Calculated properties

| formula | space group | functional | result |
|---|---|---|---|
| As1 Cu1 F7 | Imma | DFT (r2SCAN) | nearest neighbours (As–F) 1.70 Å; nearest neighbours (Cu–F) 1.84 Å |
| MoB | I41/amd | DFT (r2SCAN) | nearest neighbours (B–B) 1.87 Å; nearest neighbours (Mo–B) 2.31 Å |
| CuAlGeS4 | I-4 | DFT (r2SCAN) | nearest neighbours (Ge–S) 2.23 Å; nearest neighbours (Al–S) 2.27 Å; nearest neighbours (Cu–S) 2.30 Å |
| barium lanthanum indium telluride (Ba$_2$LaInTe$_5$) | Cmc2$_1$ | r²SCAN+rVV10 | nearest neighbours (In–Te) 2.74 Å; nearest neighbours (La–Te) 3.13 Å; nearest neighbours (Ba–Te) 3.47 Å |
| barium niobium oxide (Ba$_3$Nb$_2$O$_7$) | I4/mmm | DFT (r2SCAN) | nearest neighbours (Nb–O) 2.05 Å; nearest neighbours (Ba–O) 2.68 Å |
| barium chromium nitride (Ba$_3$CrN$_3$) | P6$_3$/m | DFT (r2SCAN) | nearest neighbours (Cr–N) 1.71 Å; nearest neighbours (Ba–N) 2.80 Å |